Computed values

## Ru2LaKO6 (P4/mmm)
PW91 results
remark: doubtful
net spin moment: 0.04 μB/atom

## Ni2PdFe (Pmm2)
AM05 results
net spin moment: 1.16 μB/atom

## Sn2Mn3V3 (P-6m2)
DFT-PBE results
net spin moment: 0.45 μB/atom

## Fe2PtPd (Pmmm)
DFT-PBE results
net spin moment: 1.61 μB/atom

## MnPb2Se2Te (P3m1)
WC results
net spin moment: 0.83 μB/atom

## CuNiCo2 (P2/m)
DFT-PBEsol results
net spin moment: 0.92 μB/atom

## Co3Ni3N2 (P321), 1 + 1 superlattice
DFT-PBEsol results
net spin moment: 0.22 μB/atom

## MnPtTeSe (Pmma), 1 + 1 superlattice
DFT-PBE results
remark: not the ground state
net spin moment: 0.82 μB/atom

## CoNi2Fe2 (P4/m), 1 + 1 superlattice
revTPSS results
net spin moment: 1.63 μB/atom

## CoSrO2 (P4/mmm)
DFT-PBE results
net spin moment: 0.52 μB/atom

## Ni2PtCoFe2Pd2 (Pmmm), 1 + 1 superlattice
DFT-r2SCAN results
net spin moment: 1.40 μB/atom

## TiCrN2 (P4/mmm), 1 + 1 superlattice
DFT-r2SCAN results
net spin moment: 0.63 μB/atom